CdGaAlSTe2Se in P1, #1 by DFT (PBEsol) -> mean electronic relative permittivity 7.944, long-wavelength refractive index (mean over directions) 2.818
K2NaLiZn2Te4 in C222 by r2SCAN meta-GGA -> mean electronic relative permittivity 5.533, long-wavelength refractive index (mean over directions) 2.352
MgGa2SnN4 in I-42m by DFT (PBEsol) (remark: doubtful) -> mean electronic relative permittivity 6.400, long-wavelength refractive index (mean over directions) 2.530
Ca6Bi3IBr2 in C2/m, #12 by DFT (PBEsol) (remark: doubtful) -> mean electronic relative permittivity 7.985, long-wavelength refractive index (mean over directions) 2.826
Be2SnGeP4 in I-4, #82 by DFT (PBEsol) (remark: doubtful) -> mean electronic relative permittivity 11.17, long-wavelength refractive index (mean over directions) 3.342
Na3AgCl3Br in Pm-3m by r²SCAN+D3(BJ)-ATM -> mean electronic relative permittivity 3.020, long-wavelength refractive index (mean over directions) 1.738, birefringence (extraordinary less ordinary index) 0.000
Cs2Rb2BeAsP in R3m, #160 by DFT (PBEsol) (remark: doubtful) -> mean electronic relative permittivity 4.954, long-wavelength refractive index (mean over directions) 2.226
NaRhSe2 in R-3m by DFT-LDA (remark: doubtful) -> mean electronic relative permittivity 15.36, long-wavelength refractive index (mean over directions) 3.920